We ran r2SCAN with HSE06's shift on amorphous Hf68Si32 oxynitride with 22% N (remark: a learned potential made the glass) and found that its calculated optical band gap (Tauc) is 4.33 eV and its n(633 nm) is 2.067.
When non-crystalline (TiO$_{2}$)$_{0.817}$(La$_{2}$O$_{3}$)$_{0.183}$ is calculated with r2SCAN with HSE06's shift (remark: a learned potential made the glass), the calculated optical band gap (Tauc) is 4.28 eV and the n(633 nm) is 2.256.
We ran r2SCAN with HSE06's shift on amorphous Ta71Zr29 oxide (remark: a learned potential made the glass) and found that its calculated optical band gap (Tauc) is 4.70 eV and its n(633 nm) is 2.144.
We ran r2SCAN with HSE06's shift on non-crystalline (La$_{2}$O$_{3}$)$_{0.527}$(HfO$_{2}$)$_{0.397}$(ZrO$_{2}$)$_{0.076}$ (remark: a learned potential made the glass) and found that its calculated optical band gap (Tauc) is 5.30 eV and its n(633 nm) is 2.063.
We ran r2SCAN with HSE06's shift on non-crystalline (Al$_{2}$O$_{3}$)$_{0.481}$(SiO$_{2}$)$_{0.193}$(HfO$_{2}$)$_{0.178}$(SrO)$_{0.148}$ (remark: a learned potential made the glass) and found that its calculated optical band gap (Tauc) is 5.99 eV and its n(633 nm) is 1.693.
When non-crystalline (SiO$_{2}$)$_{0.573}$(Al$_{2}$O$_{3}$)$_{0.17}$(MgO)$_{0.257}$ is calculated with r2SCAN with HSE06's shift (remark: a learned potential made the glass), the calculated optical band gap (Tauc) is 6.13 eV and the n(633 nm) is 1.558.
We ran r2SCAN with HSE06's shift on amorphous Hf67Zr33 oxynitride with 14% N (remark: a learned potential made the glass) and found that its calculated optical band gap (Tauc) is 4.00 eV and its n(633 nm) is 2.225.
When non-crystalline (HfO$_{2}$)$_{0.601}$(Al$_{2}$O$_{3}$)$_{0.217}$(Ta$_{2}$O$_{5}$)$_{0.182}$ is calculated with r2SCAN with HSE06's shift (remark: a learned potential made the glass), the calculated optical band gap (Tauc) is 4.92 eV and the n(633 nm) is 1.994.
When non-crystalline (Ta$_{2}$O$_{5}$)$_{0.212}$(TiO$_{2}$)$_{0.085}$(TeO$_{2}$)$_{0.703}$ is calculated with r2SCAN with HSE06's shift (remark: a learned potential made the glass), the calculated optical band gap (Tauc) is 3.74 eV and the n(633 nm) is 2.163.
We ran r2SCAN with HSE06's shift on amorphous Y55Si38Al7 oxynitride with 43% N (remark: a learned potential made the glass) and found that its calculated optical band gap (Tauc) is 4.05 eV and its n(633 nm) is 2.043.
When non-crystalline (TiO$_{2}$)$_{0.76}$(HfO$_{2}$)$_{0.24}$ is calculated with r2SCAN with HSE06's shift (remark: a learned potential made the glass), the calculated optical band gap (Tauc) is 4.11 eV and the n(633 nm) is 2.340.
We ran r2SCAN with HSE06's shift on non-crystalline Si$_{13}$As$_{31}$Se$_{56}$ (remark: a learned potential made the glass; this method failed a lab check: Tauc gap, between like materials) and found that its calculated optical band gap (Tauc) is 1.85 eV.
When amorphous Ge47Te53 is calculated with r2SCAN with HSE06's shift (remark: a learned potential made the glass; this method failed a lab check: Tauc gap, between like materials), the calculated optical band gap (Tauc) is 0.378 eV.
We ran r2SCAN with HSE06's shift on amorphous Si65Ba23Ca12 oxide (remark: a learned potential made the glass) and found that its calculated optical band gap (Tauc) is 6.23 eV and its n(633 nm) is 1.621.
When non-crystalline (HfO$_{2}$)$_{0.9}$(MgO)$_{0.1}$ is calculated with r2SCAN with HSE06's shift (remark: a learned potential made the glass), the calculated optical band gap (Tauc) is 5.42 eV and the n(633 nm) is 2.082.
We ran r2SCAN with HSE06's shift on non-crystalline (SiO$_{2}$)$_{0.701}$(B$_{2}$O$_{3}$)$_{0.13}$(GeO$_{2}$)$_{0.169}$ (remark: a learned potential made the glass) and found that its calculated optical band gap (Tauc) is 6.66 eV and its n(633 nm) is 1.497.
When non-crystalline Si$_{9}$Te$_{77}$Se$_{14}$ is calculated with r2SCAN with HSE06's shift (remark: a learned potential made the glass; this method failed a lab check: Tauc gap, between like materials), the calculated optical band gap (Tauc) is 0.613 eV.
We ran r2SCAN with HSE06's shift on non-crystalline (HfO$_{2}$)$_{0.73}$(TiO$_{2}$)$_{0.15}$(ZrO$_{2}$)$_{0.12}$ (remark: a learned potential made the glass) and found that its calculated optical band gap (Tauc) is 4.40 eV and its n(633 nm) is 2.156.
We ran r2SCAN with HSE06's shift on non-crystalline Ge$_{14}$Sb$_{6}$Te$_{68}$Se$_{12}$ (remark: a learned potential made the glass; this method failed a lab check: Tauc gap, between like materials) and found that its calculated optical band gap (Tauc) is 0.764 eV.
We ran r2SCAN with HSE06's shift on non-crystalline (Nb$_{2}$O$_{5}$)$_{0.342}$(TiO$_{2}$)$_{0.658}$ (remark: a learned potential made the glass) and found that its calculated optical band gap (Tauc) is 4.08 eV and its n(633 nm) is 2.304.
We ran r2SCAN with HSE06's shift on non-crystalline Si$_{0.5}$Ca$_{0.32}$Mg$_{0.18}$O$_{0.644}$N$_{0.571}$ (remark: a learned potential made the glass) and found that its calculated optical band gap (Tauc) is 4.83 eV and its n(633 nm) is 1.846.
When non-crystalline Ge$_{32}$Te$_{8}$Se$_{60}$ is calculated with r2SCAN with HSE06's shift (remark: a learned potential made the glass; this method failed a lab check: Tauc gap, between like materials), the calculated optical band gap (Tauc) is 1.37 eV.
We ran r2SCAN with HSE06's shift on amorphous SnO2-HfO2-In2O3-WO3 (25.4 mol% HfO2, 8.5 mol% WO3 and 5.8 mol% In2O3, balance SnO2) (remark: a learned potential made the glass) and found that its calculated optical band gap (Tauc) is 3.37 eV and its n(633 nm) is 2.064.
When amorphous B69Y31 oxide is calculated with r2SCAN with HSE06's shift (remark: a learned potential made the glass), the calculated optical band gap (Tauc) is 6.65 eV and the n(633 nm) is 1.707.
When non-crystalline (BaO)$_{0.13}$(TeO$_{2}$)$_{0.87}$ is calculated with r2SCAN with HSE06's shift (remark: a learned potential made the glass), the calculated optical band gap (Tauc) is 3.58 eV and the n(633 nm) is 2.147.
We ran r2SCAN with HSE06's shift on non-crystalline Si$_{0.73}$Al$_{0.27}$O$_{0.369}$N$_{0.997}$ (remark: a learned potential made the glass) and found that its calculated optical band gap (Tauc) is 4.79 eV and its n(633 nm) is 1.937.
We ran r2SCAN with HSE06's shift on non-crystalline (SiO$_{2}$)$_{0.728}$(B$_{2}$O$_{3}$)$_{0.087}$(MgO)$_{0.13}$(GeO$_{2}$)$_{0.054}$ (remark: a learned potential made the glass) and found that its calculated optical band gap (Tauc) is 6.13 eV and its n(633 nm) is 1.501.
When non-crystalline (B$_{2}$O$_{3}$)$_{0.492}$(Al$_{2}$O$_{3}$)$_{0.175}$(SiO$_{2}$)$_{0.333}$ is calculated with r2SCAN with HSE06's shift (remark: a learned potential made the glass), the calculated optical band gap (Tauc) is 7.37 eV and the n(633 nm) is 1.480.
When non-crystalline (In$_{2}$O$_{3}$)$_{0.46}$(SnO$_{2}$)$_{0.336}$(SiO$_{2}$)$_{0.117}$(WO$_{3}$)$_{0.088}$ is calculated with r2SCAN with HSE06's shift (remark: a learned potential made the glass), the calculated optical band gap (Tauc) is 2.64 eV and the n(633 nm) is 2.032.
When non-crystalline (SiO$_{2}$)$_{0.919}$(Al$_{2}$O$_{3}$)$_{0.081}$ is calculated with r2SCAN with HSE06's shift (remark: a learned potential made the glass), the calculated optical band gap (Tauc) is 7.25 eV and the n(633 nm) is 1.486.
We ran r2SCAN with HSE06's shift on non-crystalline Si$_{0.59}$Al$_{0.3}$Zr$_{0.11}$O$_{1.044}$N$_{0.538}$ (remark: a learned potential made the glass) and found that its calculated optical band gap (Tauc) is 4.03 eV and its n(633 nm) is 1.823.
We ran r2SCAN with HSE06's shift on non-crystalline (Ta$_{2}$O$_{5}$)$_{0.382}$(BaO)$_{0.279}$(TiO$_{2}$)$_{0.25}$(Nb$_{2}$O$_{5}$)$_{0.088}$ (remark: a learned potential made the glass) and found that its calculated optical band gap (Tauc) is 4.38 eV and its n(633 nm) is 2.083.